Simulation summary

ωB97M(2)//PBE0-D3(BJ) run on the gas-phase reaction cyclo[CH2CHCHCH2CHCHCHCH] → cyclo[CH2CHCHCHCHCHCHCH] + H finished: reaction enthalpy at 298 K = 316.5 kJ/mol
DD-PBE0 on HSE06 geometries run on InGaZnO4 (space group P2/m), vacancy of Zn next to interstitial H, Ga and Zn ordered in rows, charge 0, spin 1/2, about C1 symmetry, nucleus: O with 2 Ga at 1.86 to 2.11 Å and 2 Zn at 2.03 Å, 2.69 Å from the atom with the most spin (remark: this charge is never the stable one) finished: isotropic hyperfine interaction with the oxygen-17 nucleus = -3.18 MHz, axial component of the ¹⁷O hyperfine tensor, (A∥ − A_iso)/2 = -6.74 MHz, nuclear quadrupole coupling constant of ¹⁷O = -2.72 MHz, net spin within the atom's Voronoi cell = 0.034 electrons
HSE06-D3(BJ)//r2SCAN+rVV10 run on pristine MnO(100) surface, reaction Mn* + Hacac(g) → Mn(acac)* + H* (on O) at a top Mn atom (originally bonded to 5 O), A = 1.35 nm² per surface cell (remark: not checked against measurements) finished: reaction energy ΔE for taking up the ligand = -1.48 eV
LC-ωPBE-D3(BJ)/SMD//B3LYP-D4 with no outer waters and a literature proton hydration energy run on acid dissociation equilibrium C7H6O3 ⇌ H⁺ + C7H5O3⁻ in aqueous solution, ligand, in any protonation state: salicylate (remark: the same calculation in ωB97M-V/SMD missed its lab check; the method's mean absolute error on like measurements is 3.8 log units) finished: −log Ka at 25 °C = 5.1